[DFT (LDA)] GeSi₂N₄ [Pm]: formation energy from the elements = -1.1 eV atom⁻¹
[DFT-PBEsol] Sc₂InGaAl₂N₆ [C2]: formation energy from the elements = -1.1 eV atom⁻¹
[LAK] YZrCo₆B₄ [P6/mmm] (remark: doubtful: it includes the strain energy of another functional's geometry): formation energy from the elements = -0.2 eV atom⁻¹
[SevenNet-l3i5 (machine-learned potential)] W₄NbMoC₆ [Cm]: formation energy from the elements = -0.2 eV atom⁻¹